DFT results

r²SCAN+rVV10 predicts that the reaction Ge-H* + AlMe3 → Ge-AlMe2* + CH4 (ligand exchange on a hydrogen-ended surface) on Ge(100)-(2×1), with one H on each dimer atom (1.28 nm² cell) has a bond distance of the new Al-Ge bond in the product state of 2.47 angstrom.